First-principles data

Task: estimate the DFT-r2SCAN result for Hf2ZrPt3Zn3 (No. 38).
Answer: density of states within about 0.4 eV of the Fermi level 0.568 states/eV per atom, highest zone-centre vibration of the computed cell 208.6 cm⁻¹ and energy of mixing from ZrPtZn and HfPtZn in the P-62m structure -0.088 meV/atom

Task: estimate the DFT-HSE06 result for macedonite (PbTiO3) (+2% biaxial (110) strain at constant perpendicular cell length).
Answer: calculated smallest direct gap 4.076 eV